DFT results

Compound  Functional  Remark  Result
Sc in contact with AlGaAs2(110)  r²SCAN  -  specific interfacial energy -2.23 J/m²
P-4m2 AlGaAs2(100) [zincblende (110)] on Fm-3m HfO2(110)  r²SCAN+rVV10 with HSE06 band edges  -  valence band offset of AlGaAs2 with respect to HfO2 3.65 eV; conduction band offset of AlGaAs2 with respect to HfO2 -0.0300 eV
γ-Bi2MoO6(120)/monoclinic Ta2O5(110) junction, coincidence cell 2  r²SCAN+rVV10  -  W_sep 1.17 J/m²; minimum distance across the interface d_min 1.98 angstrom
L10 MnPt(001)/fcc Al(100) junction  r²SCAN+rVV10  -  W_sep 5.25 J/m²; minimum distance across the interface d_min 2.61 angstrom; contact potential Vc 0.903 eV
fcc Pt(111)/cubic ScPt(111) junction, coincidence cell 2  r²SCAN+rVV10  -  W_sep 3.77 J/m²; minimum distance across the interface d_min 2.48 angstrom; contact potential Vc 3.01 eV
Pm-3m ZrRu(100) on Fm-3m HfB12(100)  r²SCAN+rVV10  -  W_sep 4.74 J/m²; minimum distance across the interface d_min 2.05 angstrom; contact potential Vc -0.500 eV
P6/mmm NdGa2(10-12) on Fm-3m TiC(100)  r²SCAN+rVV10  -  W_sep 2.23 J/m²; minimum distance across the interface d_min 1.99 angstrom; contact potential Vc -0.453 eV
film of Ag(111) on rock salt-type LiF(001)  r²SCAN+rVV10  this method failed a lab check: a work of adhesion's change between two substrates  W_sep 0.370 J/m²; work of adhesion (capped at twice the metal surface energy) 0.366 J/m²; wetting angle 135 deg
Im-3m Fe(110) on Fm-3m MgO(100), fit 2  r²SCAN+rVV10  this method failed a lab check: work of separation  W_sep 0.929 J/m²
Pm-3m TiRu(100) on Immm Sr2PdO3(001)  r²SCAN+rVV10  -  minimum distance across the interface d_min 1.75 angstrom; interface dipole potential 1.26 eV
P-62m CaAgP(10-10) on Pnma BaCl2(001)  r²SCAN+rVV10 with HSE06 band edges  -  valence band offset of CaAgP with respect to BaCl2 5.26 eV; conduction band offset of CaAgP with respect to BaCl2 -0.846 eV
orthorhombic LaRh(010)/fcc Cu(100) junction  r²SCAN+rVV10  -  W_sep 2.15 J/m²; minimum distance across the interface d_min 2.72 angstrom; contact potential Vc -1.82 eV
NaCl-type ThGe(100)/zinc-blende ZnTe(100) junction  r²SCAN+rVV10  this method failed a lab check: work of separation  W_sep 1.19 J/m²
tetragonal Rb2HgO2(110)/tetragonal SnO2(101) junction  r²SCAN+rVV10  -  W_sep 1.25 J/m²; minimum distance across the interface d_min 2.20 angstrom; interface dipole potential -3.13 eV
Ia-3 In2O3(110) on Pna21 LiB3O5(100)  r²SCAN+rVV10 with HSE06 band edges  -  valence band offset of In2O3 with respect to LiB3O5 1.25 eV; conduction band offset of In2O3 with respect to LiB3O5 -4.57 eV
hexagonal Ti5Si3(10-10)/C15 HfMo2(110) junction  r²SCAN+rVV10  -  W_sep 5.42 J/m²; minimum distance across the interface d_min 2.41 angstrom; contact potential Vc -0.104 eV